[DFT-r2SCAN] TiNb3 (Fm-3m): largest atomic moment = 0.69 μB, magnetisation = 0.22 T, size of the spin polarisation at Fermi level = 2 %
[DFT-r2SCAN] TaV3Ru2B4 (Amm2): formation energy = -0.7 eV/atom
[DFT-r2SCAN] Sm2Zn6As7 (R-3m): density = 6.03 g/cm³, energy above competing phases = 12 meV/atom, states at Fermi level = 0.14 per eV per atom
[DFT-r2SCAN] NaMg4Ag5 (P4/m), spin polarisation off: formation energy = -0.1 eV/atom
[r2SCAN+rVV10] Li4PrZnSb3 (R3m): density = 4.99 g/cm³, energy above competing phases = 27 meV/atom
[DFT-r2SCAN] ScZrBi (I4/mmm): bulk modulus = 88 GPa
[DFT-r2SCAN] Ag6PdCl8 (Fm-3m): formation energy = -0.6 eV/atom
[DFT-HSE06] Sr2MgP2 (Ibam): calculated least direct gap = 1.98 eV, density = 3.27 g/cm³
[DFT-r2SCAN] ordered Mg0.5Zn0.5TiO3 (R3): density = 4.57 g/cm³, energy above competing phases = 29 meV/atom, cohesive energy = 5.88 eV/atom
[DFT-r2SCAN] RuRh3Ga4 (Im-3m): density = 10.62 g/cm³, energy above competing phases = -9 meV/atom, cohesive energy = 4.92 eV/atom, states at Fermi level = 0.24 per eV per atom
[r2SCAN+U fit to orders, Monte Carlo] NiMnAc2O6 (R-3), transition: Curie: Curie temperature by the fit to orders = 331 K
[r2SCAN+U] LiFeO2 (P21): largest atomic moment = 3.72 μB, magnetisation = 0.00 T, lead of parallel spins over the best other order = -261.6 meV per magnetic atom [measured: LiFeO2 (tetragonal, I41/amd): ordered moment = 4.5 μB (for Fe, 77 K)]
[DFT-r2SCAN] Tm5Re2O12 (C2/m) (remark: 4f levels left out): calculated band gap = 0.1 eV
[r2SCAN+U] Fe4O(BO3)3 (P3): volume = 12 Å³/atom
[DFT-r2SCAN] Na2PdF4 (P21/c): formation energy = -2.3 eV/atom
[DFT-PBE] Na2MnFeH6 (Fm-3m): density = 3.08 g/cm³, energy above competing phases = 84 meV/atom, cohesive energy = 2.48 eV/atom
[DFT-r2SCAN] Hf2Mn4Si3 (Amm2) (remark: the magnetic order is undecided): largest atomic moment = 3.39 μB, magnetisation = 0.96 T, size of the spin polarisation at Fermi level = 49 %, lead of parallel spins over the best other order = 0.7 meV per magnetic atom
[DFT-HSE06] TlBO3 (R-3c): calculated band gap = 2.2 eV
[PBEsol against the same mixture] Cs2ThBr6 (Fm-3m), compare: mixture: energy in PBEsol above the mixture of its competing phases = -66 meV per atom
[DFT-r2SCAN] RuSn (P213): density = 10.65 g/cm³, energy above competing phases = 90 meV/atom, cohesive energy = 4.81 eV/atom
[DFT-HSE06] NaTlO (P4/nmm): formation energy = -0.8 eV/atom
[DFT-r2SCAN] Cs2YbCl4 (I4/mmm): density = 3.85 g/cm³, energy above competing phases = -2 meV/atom, cohesive energy = 3.70 eV/atom
[DFT-r2SCAN] rock-salt RbCl (Fm-3m): magnetic moment = 0.0 μB/atom
[DFT-r2SCAN] Zr2Ta2Os7Ga3 (R-3m): magnetic moment = 0.0 μB/atom
[DFT-r2SCAN] Rb3NiO3 (Amm2): density = 4.14 g/cm³, energy above competing phases = 45 meV/atom, cohesive energy = 3.45 eV/atom
[DFT-r2SCAN] KYMn2O6 (Pmc21): volume = 11 Å³/atom
[DFT-HSE06] Ba3Ti3O6(BO3)2 (P-62m): calculated band gap = 3.7 eV
[DFT-HSE06] LiPr2S2F3 (Immm) (remark: 4f levels left out): calculated least direct gap = 2.64 eV
[PBEsol, at 300 K with vibrations] Y2Ir5B4 (Fmmm): volume at 300 K with vibrations by PBEsol = 13.65 Å³ per atom
[DFT-HSE06] K3TmO3 (C2/m) (remark: 4f levels left out): calculated band gap = 3.7 eV
[HSE06+D3] Cs4BiBr3 (Imma): calculated band gap = 0.0 eV
[r2SCAN+rVV10] SbF3 (R-3): formation energy = -2.5 eV/atom [measured: SbF3 (orthorhombic, Ama2): formation enthalpy = -915.5 kJ/mol (298 K)]